First-principles data

The V_Ga–F_N center in wurtzite gallium nitride in P6₃mc, #186 (charge +2, spin 3/2, about Cs symmetry, nucleus: Ga with 4 N at 1.93 to 1.94 Å, 1.93 Å from the atom with the most spin, mean of 2 alike, the higher in isotropic coupling's size of 2 such) was studied in DD-PBE0 on HSE06 geometries (remark: a state with opposed spins is lower; the ground state is unsure), where its quadrupole coupling eQVzz/h of ⁶⁹Ga equals 8.35 MHz and its net spin on the atom (in its Voronoi cell) equals -0.003 electrons. Within rev-vdW-DF2, BH₂OC(CH₃)(CHC(CH₃)(O))* → BH₂* + acac* on Ru(101̄5) (acac: acetylacetonate) (remark: this method missed its lab check) is found to have an activation barrier from the adsorbed reactant of 0.72 eV and an energy of the transition state relative to the gas-phase reactant of -2.41 eV.